MoHCp2 adsorbed on Mo(110) by RPBE//rev-vdW-DF2 (remark: the same calculation in rev-vdW-DF2 missed its lab check) → formation energy relative to Mo(s), CH4(g) and H2(g) 11.15 eV
near-interface oxygen vacancy in a-Al2O3/a-SiO2, 5.4 Å into the amorphous Al2O3 from interface 2, at a site bonded to 2 Al, Fermi level at the VBM of amorphous Al2O3, against O2 molecules by DFT-HSE06 (remark: one site in one model; a nearby site is lower; a lower state of another sort isn't counted; includes a wider rearrangement of the stack; not converged with the cell's size; a lower structure may be missing; not checked against measurements) → defect formation energy in charge state +2 -2.85 eV
CHCHC adsorbed on Si-terminated TiSi(210) (axes b < c < a) by rev-vdW-DF2 (remark: this method missed its lab check) → formation energy referenced to gas-phase CH4 and H2 3.32 eV
a-InGaZnO (In:Ga:Zn = 3:1:2) with one O atom replaced by N, mean over sites, Fermi level at the conduction band minimum, against ½N2 and ½O2 by DFT-HSE06 (remark: a learned potential made the glass; not checked against measurements, and a related check on crystals missed) → formation energy in charge state +1 5.19 eV, formation energy in charge state -1 4.10 eV
CH3C(CH2)NC(CH3)NC(CH2)CH2 adsorbed on the Cu(111) surface by r²SCAN+rVV10//rev-vdW-DF2 (remark: the same calculation in rev-vdW-DF2 missed its lab check) → E_f [CH4(g)/NH3(g)/H2(g) reference] 9.25 eV
BHF adsorbed on the W(110) surface by r²SCAN+rVV10//rev-vdW-DF2 (remark: the same calculation in rev-vdW-DF2 missed its lab check) → E_f [BH3(g)/HF(g)/H2(g) reference] -3.55 eV
O2 interstitial in melt-quenched amorphous InGaZnO4 (quench rate: 3 K/ps), at a site beside a void where it rests at charge 0 as a triplet O2 molecule, with O bonded to no metal, and O bonded to no metal, Fermi level at the conduction band minimum, against O2 gas by DFT-r2SCAN (remark: a learned potential made the glass; not checked against measurements, and a related check on crystals missed; without dispersion; one site in one model) → formation energy in charge state 0 0.45 eV, formation energy in charge state -1 0.09 eV, formation energy in charge state -2 -0.10 eV
CHCC on Co/Si-terminated CoSi(100) by rev-vdW-DF2 (remark: this method missed its lab check) → formation energy referenced to gas-phase CH4 and H2 4.67 eV
SiHOH on tetragonal MoSi2(112) with Si termination by optB88-vdW//rev-vdW-DF2 (remark: the same calculation in rev-vdW-DF2 missed its lab check) → E_f [H2O(g)/SiH4(g)/H2(g) reference] -1.32 eV
oxygen interstitial defect in a-Ga-Zn-O, Ga/Zn = 1/5, at a site where it rests at charge 0 as a peroxide ion, with O bonded to Zn at 1.93 Å, Zn at 2.08 Å, and O bonded to Zn at 1.94 Å, Zn at 1.98 Å, Fermi level at the conduction band minimum, against ½O2 by HISS (remark: a learned potential made the glass; not checked against measurements, and a related check on crystals missed; one site in one model) → formation energy in charge state 0 0.73 eV
cyclo[C(CHCH2)CCHCHCH]/IrSi(011), Si-terminated (axes b < a < c) by RPBE//rev-vdW-DF2 (remark: the same calculation in rev-vdW-DF2 missed its lab check) → formation energy referenced to gas-phase CH4 and H2 9.42 eV
Al(iPr-amd)I adsorbed on Al/Ni-terminated NiAl(110), iPr-amd: N,N'-diisopropylacetamidinate by optB88-vdW//rev-vdW-DF2 (remark: the same calculation in rev-vdW-DF2 missed its lab check; a bond is so stretched that an adsorbate may be little more than its pieces; some starts fell apart, so it may be short-lived) → energy of formation from Al(s), CH4(g), NH3(g), HI(g) and H2(g) 2.45 eV
interstitial O2 in a-In2O3, at a site beside a void where it rests at charge 0 as a triplet O2 molecule, with O bonded to no metal, and O bonded to In at 2.62 Å, Fermi level at the conduction band minimum, against O2 gas by DFT-r2SCAN (remark: a learned potential made the glass; not checked against measurements, and a related check on crystals missed; without dispersion; one site in one model) → formation energy in charge state 0 0.89 eV, formation energy in charge state -2 0.72 eV
Rh(C2H4)2Cp adsorbed on Si-terminated MnP-type RhSi(011) (axes b < a < c) by optB88-vdW//rev-vdW-DF2 (remark: the same calculation in rev-vdW-DF2 missed its lab check) → formation energy (against Rh(C2H4)2Cp(g)) -1.07 eV, formation energy relative to Rh(s), CH4(g) and H2(g) 9.29 eV
CH2CHCHCH2O adsorbed on the Ru(0001) surface by optB88-vdW//rev-vdW-DF2 (remark: the same calculation in rev-vdW-DF2 missed its lab check) → E_f [CH4(g)/H2O(g)/H2(g) reference] 2.64 eV
CH2NCH on Si-terminated NiSi2(111) by rev-vdW-DF2 (remark: this method missed its lab check; the surface itself rearranges) → E_f [CH4(g)/NH3(g)/H2(g) reference] 2.95 eV
CH3C(CH3)NCCH2 on Ni/Si-terminated NiSi(111) by optB88-vdW//rev-vdW-DF2 (remark: the same calculation in rev-vdW-DF2 missed its lab check) → E_f [CH4(g)/NH3(g)/H2(g) reference] 4.12 eV
CHCHC adsorbed on the Rh(111) surface by optB88-vdW//rev-vdW-DF2 (remark: the same calculation in rev-vdW-DF2 missed its lab check) → formation energy referenced to gas-phase CH4 and H2 3.22 eV
adsorbed CH3CHCH on the Al-terminated γ-TiAl(110) surface by rev-vdW-DF2 (remark: this method missed its lab check) → formation energy referenced to gas-phase CH4 and H2 2.42 eV
a-InGaZnO (In:Ga:Zn = 1:1:4) with one O atom replaced by Cl, at an O site originally bonded to Zn at 1.94 Å, Zn at 1.99 Å, Zn at 2.01 Å, Zn at 2.02 Å, Fermi level at the conduction band minimum, against ½Cl2 and ½O2 by DFT-r2SCAN (remark: a learned potential made the glass; not checked against measurements; one site in one model; may include the glass's own relaxation; in a larger cell the conduction band may take its electrons) → formation energy in charge state -1 2.70 eV
an interstitial O2 molecule in amorphous In-Ga-Zn oxide (In:Ga:Zn = 2:3:1), at a site beside a void where it rests at charge 0 as a triplet O2 molecule, with O bonded to no metal, and O bonded to no metal, Fermi level at the conduction band minimum, against O2 gas by HSE06 (relaxed in HSE06) (remark: a learned potential made the glass; not checked against measurements, and a related check on crystals missed; without dispersion; one site in one model) → formation energy in charge state 0 1.15 eV, formation energy in charge state -1 0.78 eV, formation energy in charge state -2 -0.46 eV
CH2NH2 on Al/Sc-terminated Al3Sc(111) by r²SCAN+rVV10//rev-vdW-DF2 (remark: the same calculation in rev-vdW-DF2 missed its lab check) → E_f [CH4(g)/NH3(g)/H2(g) reference] 0.51 eV
MoNBr2 adsorbed on the Mo/N-terminated (001) surface of β-Mo2N by optB88-vdW//rev-vdW-DF2 (remark: the same calculation in rev-vdW-DF2 missed its lab check; some starts fell apart, so it may be short-lived) → E_form using solid Mo and HBr, NH3 and H2 gases as references -3.45 eV
SiICH3 on Si-terminated Mo5Si3(110) by r²SCAN+rVV10//rev-vdW-DF2 (remark: the same calculation in rev-vdW-DF2 missed its lab check) → formation energy relative to CH4(g), SiH4(g), HI(g) and H2(g) -1.75 eV